Calculated properties

Crystal  Space group  Functional  Result
YbCu  Pnma  r2SCAN  density ρ 9.13 g/cc; energy relative to competing phases -28 meV atom⁻¹; atomisation energy per atom 3.19 eV per atom; DOS(E_F) 0.81 per eV per atom
TlSnCl3  Pnma  r2SCAN+rVV10  density ρ 5.09 g/cc; energy relative to competing phases 7 meV atom⁻¹; atomisation energy per atom 3.18 eV per atom
CsAsO3  R-3  vdW-DF3-opt2  density ρ 4.54 g/cc
YCuAs2  P4/nmm  r2SCAN  density ρ 6.70 g/cc; energy relative to competing phases -22 meV atom⁻¹; atomisation energy per atom 4.37 eV per atom; DOS(E_F) 0.21 per eV per atom